Crystal, Space group, System, Method, Remark, Result
gas-phase dissociative ionization e⁻ + Ru(acac)2(cod) → Ru(acac)2 + cod⁺ + 2 e⁻, -, "acac: acetylacetonato, cod: 1,5-cyclooctadiene", B2GP-PLYP-D3(BJ)//ωB97X-D3(BJ), not checked against measurements, thermochemical threshold energy at 0 K 11.09 eV
the gas-phase ligand exchange MoCp2Cl2 + BH3 → MoHCp2Cl + BH2Cl, -, -, r2SCAN-D4//ωB97X-D3(BJ), not checked against measurements, reaction enthalpy at 298 K -56.6 kJ/mol
BN, F-43m, "O on N's site next to a vacancy of B, charge +1, spin 3/2, about C3v symmetry, nucleus: B with 4 N at 1.53 to 1.57 Å, 1.53 Å from the atom with the most spin, mean of 6 alike", DD-PBE0 on HSE06 geometries, a state with opposed spins is lower; not HSE06's ground state, isotropic ¹¹B hyperfine coupling a -7.18 MHz; axial ¹¹B hyperfine coupling b (A∥ = a + 2b) 1.10 MHz; quadrupole coupling eQVzz/h of ¹¹B 0.25 MHz; net spin on the atom (in its Voronoi cell) -0.006 electrons
cubic Sc2O3, -, "substitutional vanadium on the scandium site, on the 24d site with 6 O neighbours at a mean 2.12 Å", DD-RSH-CAM, a charge may not be stable; less sure for a partly filled d or f shell; the host's gap may be too wide; this method missed its lab check, transition level above valence band (-1/-2) 7.06 eV; transition level below conduction band (-1/-2) 0.22 eV
ordered AlSb0.75As0.25, P-43m, "Ga(Al) center, an ordered alloy", hybrid DFT (HSE06), -, only stable charge 0.00 e
vacuum-separated ZrO2 (101) slab containing 6 cation planes and constructed from the tetragonal structure (space group P42/nmc), -, "indexed on a 3.6 × 3.6 × 5.2 Å cell, bare, doped with 2 Nd for Zr and 1 O vacancy per 45 Å² cell, dopants in the outermost cation layer", one-shot HSE06 on r2SCAN+rVV10 orbitals and geometries, not checked against measurements, solution energy (taking up hexagonal Nd2O3 and giving off monoclinic ZrO2) -1.008 eV per Nd
interstitial H in amorphous Al-Sn-Zn oxide (Al:Sn:Zn = 1:2:4), -, -, DFT (r2SCAN), "a learned potential made the glass; not checked against measurements; some of its traps are shallow in r2SCAN, and may ionise in a larger cell", standard deviation over sites of the energy as a hydroxyl beside two trapped electrons less that as a hydride (charge -1) 0.42 eV
reduced-density amorphous InGaZnO4 (ρ = 4.75 g cm⁻³), -, "O atom (bonded to 2 In and 1 Ga; 3.88 Å from the defect) at an O vacancy with one H 4.3 Å away (charge +1; as H on metal; the missing O was bonded to 2 In and 1 Ga; the metals nearest to the vacant site are Ga at 1.9 Å, In at 2.4 Å, In at 2.9 Å, Zn at 3.3 Å and Zn at 4.0 Å)", LAK on r2SCAN geometries, such values missed their lab check; a learned potential made the glass, quadrupole coupling C_Q of ¹⁷O 2.97 MHz
Zn on Hf's site near the interface of amorphous HfO2 on amorphous InGa3Zn2O8, -, "2.5 Å into the amorphous HfO2 from interface 2, at a site bonded to 6 O, Fermi level at the VBM of amorphous InGa3Zn2O8, against hcp Zn and hcp Hf", HISS, one site in one model; not converged with the cell's size; a hybrid's energy for a metal is a doubtful reference; not checked against measurements, formation energy (charge -1) 11.22 eV
N1 Ti2, P42/mnm, "B(i) center, another low site, B takes a site of N and pushes that atom out, B next to 6 Ti and 1 N, host N displaced off the lattice sites, 0.18 Å from the nearest ideal N site", r2SCAN+rVV10 on rescaled r2SCAN geometries, not checked against measurements, "relative energy (above r2SCAN's most stable site, which has B next to 6 Ti and 2 N; without zero-point energy) 0.09 eV"
ordered Hf0.5Zr0.5O2, Pc, "C(O)-Ta(Hf) pair, polar orthorhombic phase, Hf and Zr in alternate (001) planes, charge 0, spin 1/2, on the O site with 2 Hf and 1 Zr at a mean 2.11 Å, about C1 symmetry, nucleus: Zr with 6 O at 2.04 to 2.30 Å and 1 C at 2.26 Å, 2.26 Å from the atom with the most spin", hybrid DFT (HSE06), hardly checked against measurements for such a metal; this charge is never the stable one; the isotropic part is numerically unsure by about 3 MHz; the isotropic part lacks core polarization, principal ⁹¹Zr hyperfine value (smallest in size) 0.81 MHz; principal ⁹¹Zr hyperfine value (middle in size) 4.67 MHz; principal ⁹¹Zr hyperfine value (largest in size) 5.18 MHz
bare Rh(111), -, "Cl atom (in Cl4Ta; bonded to Ta, and to Rh of the surface; one of 3 alike) of the adsorbed product of the step TaCl5 → TaCl4* + Cl*, coverage 1.01 per nm²", r2SCAN ΔSCF on r2SCAN+rVV10 geometries, "its lab check passed, but had no case like this; the product may have lower forms", "core-level Cl 2p3/2 binding energy (from the Fermi level, calibrated to one measured line) 198.58 eV"
a Si vacancy near the interface of SiO2 on relaxed Si0.5Ge0.5(001), -, "4.9 Å into the Si0.5Ge0.5 from interface 2, at a site bonded to 2 Ge + 2 Si, Fermi level at the VBM of Si0.5Ge0.5, against Si", DFT (r2SCAN), one site in one model; not converged with the cell's size; not checked against measurements, formation energy (charge +1) 3.04 eV
the reaction SiH4* → SiH3* + H* on Mo(321) precovered with 7.2 Cl per nm², -, 1.11 nm² cell, harmonic transition-state theory on rev-vdW-DF2, this method missed its lab check on clean surfaces' barriers; an adsorbed state may be short-lived; it may split as it lands, log10 of the forward rate constant in s⁻¹ (200 °C) 13.0; log10 of the forward rate constant in s⁻¹ (300 °C) 13.1; log10 of the forward rate constant in s⁻¹ (400 °C) 13.1
Pd(111) with its terrace covered by 1.0 Br per nm², -, "etch step *Pd + *Br → PdBr(g) (the Pd is an adatom, and takes Br from the terrace), 1.05 nm² cell", r2SCAN+rVV10, not checked against measurements; a higher saddle may lie on the way; r2SCAN+rVV10's magnetism here may be an artefact, activation barrier 0.14 eV; reverse barrier (from the adsorbed products) 0.13 eV
a-SiO2 functionalized with OH at 4.1 groups/nm², -, "surface O atom (bonded to Si; accepting an H bond from O; 0.7 Å below the adsorbate-free surface's top heavy atom) beside intact adsorbed OH, coverage 0.69 per nm²", r2SCAN on r2SCAN+rVV10 geometries, "one small patch, and a learned potential made the glass; the surface is metastable, as it has a lower form; a bond of the surface opens; less sure, as electrons probably drifted into a level that the hole pulls down", "Bader charge of O (with the core hole, counting its charge) -0.56 e; local spin moment of O (with the core hole) 0.32 μB"